Simulation summary

We ran r²SCAN+rVV10 on one Rh atom on free-standing monolayer 1H-WS2 with one S vacancy in the upper face (where it lands from below) and found that its atoms-in-molecules (AIM) charge on Rh is 0.27 e, its Hirshfeld moment on Rh is 0.75 μB, its net spin moment is 1 μB, its d_min(Rh–S) is 2.24 Å and its d_min(Rh–W) is 2.71 Å.
We ran r²SCAN on r²SCAN+rVV10 geometries on a surface Rh atom (bonded to H and 9 Rh, and to As of the adsorbate; 0.1 Å above the adsorbate-free surface's top heavy atom; one of 3 alike) beside reacted AsH3 (split into As (on Rh) and 3 × H (on Rh)) on clean Rh(111) (at a coverage of 1.01/nm²) (remark: other products may be lower) and found that its ground-state Bader charge of Rh is -0.07 e and its Bader atomic charge q(Rh) in the core-hole final state, hole charge counted is -0.18 e.